Calculated properties

Task: estimate the r2SCAN result for Am4NiCu3 (Pm).
Answer: Am 6d orbital occupancy per atom 2.0, band center ε_6d − EF of occupied Am states -2.19 eV, Am 5f orbital occupancy per atom 6.7, band center ε_5f − EF of occupied Am states -0.64 eV, Ni 3d orbital occupancy per atom 8.9 and band center ε_3d − EF of occupied Ni states -1.71 eV

Task: estimate the r²SCAN+rVV10 result for C15H13MnNO5 (P-1, triclinic).
Answer: N 2p orbital occupancy per atom 2.1, N 2p-band center vs. VBM (occupied states) -8.27 eV, H 1s orbital occupancy per atom 0.6, H 1s-band center vs. VBM (occupied states) -6.90 eV, Mn 3d orbital occupancy per atom 5.2 and Mn 3d-band center vs. VBM (occupied states) -1.92 eV